Task: estimate the r2SCAN+U result for FeNaO₃ [R3̄, rhombohedral].
Answer: volume 11.1 Å³/atom

Q: What does HSE06 give for K6CaCl8 [Fm-3m]?
A: The computed band gap is 6.70 eV.

Q: What does r2SCAN give for EuGa₃Mg [I4̄m2, tetragonal]?
A: The resistivity times mean free path along worst axis is 34.9 ×10⁻¹⁶ Ω m² and the spin polarisation of current is -34 %.

Q: What does r2SCAN give for Mg2AuGa3 [Pmm2]?
A: The density is 6.89 g/cm³.

Q: What does r2SCAN give for AsN₃Ti₄ [P6₃/mmc, hexagonal]?
A: The states at the Fermi level is 0.31 per eV per atom.

Q: What does r2SCAN give for AgY [Pm3̄m, cubic]?
A: The colour CIELAB (L*) is 70, the colour CIELAB (a*) is 8, the colour CIELAB (b*) is 7 and the colour CIELAB (C*) is 11.

Q: What does r2SCAN give for Cl₂Eu₂O₇Ta₂ [C2/m, monoclinic]?
A: The nearest neighbours (Ta–O) is 1.91 Å, the nearest neighbours (Eu–O) is 2.35 Å and the nearest neighbours (Eu–Cl) is 2.84 Å.

Task: estimate the r2SCAN result for CuSc₃ [Cmcm, orthorhombic].
Answer: mean Bader charge (Cu) -2.52 e

Q: What does r2SCAN+rVV10 give for TiPtBi [R-3m]?
A: The resistivity times mean free path along worst axis is 46.4 ×10⁻¹⁶ Ω m².

Task: estimate the HSE06 result for CuK₂S₈U₃ [R3m, rhombohedral].
Answer: computed least direct gap 0.26 eV

Q: What does r2SCAN give for AuCrGa₂Rh₄ [P4/mmm, tetragonal]?
A: The plasma frequency is 3.13 eV, the rms Fermi velocity is 3.84 ×10⁵ m/s, the resistivity times mean free path is 20.6 ×10⁻¹⁶ Ω m², the lowest plasma frequency is 2.23 eV, the highest plasma frequency is 3.49 eV and the resistivity times mean free path along best axis is 17.3 ×10⁻¹⁶ Ω m².

Task: estimate the r2SCAN result for Ca₂Ga₃Pt₄Zr [P4̄m2, tetragonal].
Answer: nearest neighbours (Pt–Ga) 2.48 Å, nearest neighbours (Zr–Pt) 2.68 Å and nearest neighbours (Ca–Ga) 3.17 Å

Task: estimate the r2SCAN+SOC result for C₁₁H₁₁NO₄ [P2₁, monoclinic].
Answer: r2SCAN gap with the coupling 4.56 eV

Q: What does r2SCAN give for LaFe2Al2B [P4/mmm]?
A: The interband ε2 (0.5 eV) is 60, the interband ε2 (0.75 eV) is 42, the interband ε2 (1 eV) is 27, the interband ε2 (1.25 eV) is 20, the interband ε2 (1.5 eV) is 19 and the interband ε2 (2 eV) is 14.

Task: estimate the r2SCAN result for MnNb₆Rh [Pm3̄, cubic].
Answer: states at the Fermi level per eV per atom of its element (Nb 4d) 0.76, states at the Fermi level per eV per atom of its element (Mn 3d) 0.75 and states at the Fermi level per eV per atom of its element (Rh 4d) 0.36

Q: What does r2SCAN+U give for Ba₄Nb₃O₁₂V [Im3̄m, cubic]?
A: The mean Bader basin volume (Ba) is 21.2 Å³, the mean Bader basin volume (Nb) is 9.3 Å³, the mean Bader basin volume (V) is 9.1 Å³ and the mean Bader basin volume (O) is 12.6 Å³.

Q: What does r2SCAN give for Ca2Ni3RuGe4 [P-4m2] (remark: metallic, and in good metals electrons carry most of the heat)?
A: The bulk over shear modulus is 2.09, the longitudinal sound speed is 5.35 km/s, the transverse sound speed is 2.89 km/s, the mean sound speed is 3.23 km/s, the Debye temperature is 378 K and the minimum lattice thermal conductivity is 0.96 W/(m K).

Task: estimate the r2SCAN+rVV10 result for K2TlAs [Pbcm].
Answer: colour CIELAB (L*) 66, colour CIELAB (a*) -3, colour CIELAB (b*) -2 and colour CIELAB (C*) 3

Task: estimate the r2SCAN result for C₁₃H₁₆N₄OS [P1̄, triclinic].
Answer: r2SCAN gap without the coupling 2.36 eV

Task: estimate the r2SCAN result for Pd2CuIn3 [P4/mmm].
Answer: unscreened plasma energy of free electrons 6.72 eV, least unscreened plasma energy over polarisations 5.62 eV, lowest plasmon 11.57 eV, plasmonic quality −ε1/ε2 at 633 nm 0.67, sunlight absorbed by an opaque piece 28 % and daylight through a 10 nm film 29 %

Q: What does r2SCAN give for Nb₅Rh₆Sn [Cmmm, orthorhombic]?
A: The net moment is 0.00 μB/atom.

Task: estimate the r2SCAN result for FeIrVZn [F4̄3m, cubic].
Answer: colour CIELAB (L*) 81, colour CIELAB (a*) -1, colour CIELAB (b*) 0.00 and colour CIELAB (C*) 1

Task: estimate the r2SCAN result for Au₁₂BaGa₆ [R3̄m, rhombohedral].
Answer: mean Bader charge (Ba) 1.41 e, mean Bader charge (Au) -0.46 e and mean Bader charge (Ga) 0.69 e

Task: estimate the r2SCAN+rVV10 result for C₄H₁₀BaN₈O₆ [P1̄, triclinic].
Answer: elastic constant (C44) 10.3 GPa, elastic constant (C55) 11.2 GPa, elastic constant (C66) 18.0 GPa, elastic constant (C14) -3.9 GPa, elastic constant (C15) 3.7 GPa and elastic constant (C16) -2.2 GPa